shandite-type Ni3Sn2S2 (R-3m) | DFT-PBEsol (remark: doubtful) | density of states N(E) averaged over approximately EF ± 0.4 eV: 0.477 states/eV per atom
GeSi2C2Sn (I-4m2), As substituting for Sn, 1 in 5 | revTPSS | density of states N(E) averaged over approximately EF ± 0.4 eV: 0.118 states/eV per atom
Sn₂GeSi₅ (R3m) | DFT-PBEsol | density of states N(E) averaged over approximately EF ± 0.4 eV: 0.075 states/eV per atom
Zr₄CdAlC₂ (zirconium cadmium aluminum carbide) (P6̄m2), point defect Zn(Al), -0.75% (0001) epitaxial strain, dopant fraction 1/4 | DFT-PBE | density of states N(E) averaged over approximately EF ± 0.4 eV: 0.591 states/eV per atom
CsCl-type CaTl, point defect Hᵢ[0], 32 atoms per supercell | DFT-PBE | density of states N(E) averaged over approximately EF ± 0.4 eV: 0.493 states/eV per atom
NbMoSe₄ (niobium molybdenum selenide) (Pmma), point defect S(Se) (next to 1 Mo and 2 Nb), 1/16 substitution | rSCAN (remark: doubtful: the cells may differ in a second way, such as a distortion that only some of them made, so their differences needn't come from the stated change) | density of states N(E) averaged over approximately EF ± 0.4 eV: 0.413 states/eV per atom
LiIrGa₂ intermetallic (I4/mmm), point defect Pd(Ir), 12.5% Pd-doped, under +1.5% (001) epitaxial strain | DFT (LDA) | density of states N(E) averaged over approximately EF ± 0.4 eV: 0.377 states/eV per atom
HfTiN (hafnium titanium nitride) (Cmmm), point defect O(N) (next to 4 Hf and 2 Ti), 1/8 substitution | DFT-r2SCAN | density of states N(E) averaged over approximately EF ± 0.4 eV: 0.441 states/eV per atom
CaMg₂ intermetallic (P6₃/mmc), point defect La(Ca), 1/12 substitution | PW91 | density of states N(E) averaged over approximately EF ± 0.4 eV: 0.689 states/eV per atom
LiBeIrCu intermetallic (F4̄3m) | DFT-PBEsol | density of states N(E) averaged over approximately EF ± 0.4 eV: 0.259 states/eV per atom
HfTaC2 (R-3m), neutral Ta-on-Hf antisite, 28-atom cell | DFT-PBEsol | density of states N(E) averaged over approximately EF ± 0.4 eV: 0.272 states/eV per atom
WVS₃Se (P3m1), point defect Sb(V), 1/4 substitution | PBE+D3(BJ) | density of states N(E) averaged over approximately EF ± 0.4 eV: 0.363 states/eV per atom
Ba₂NbSnO₆ (barium niobium tin oxide) (P4/mmm), point defect V(Ba)[0], 30 atoms per supercell | DFT-PBE (remark: doubtful) | density of states N(E) averaged over approximately EF ± 0.4 eV: 0.068 states/eV per atom
TaNbCN (Pmm2) | DFT-PBEsol | density of states N(E) averaged over approximately EF ± 0.4 eV: 0.502 states/eV per atom
HfNbV4 (R-3m) | DFT-PBEsol (remark: doubtful) | density of states N(E) averaged over approximately EF ± 0.4 eV: 1.477 states/eV per atom
orthorhombic palladium diselenide | optB88-vdW | density of states N(E) averaged over approximately EF ± 0.4 eV: 0.578 states/eV per atom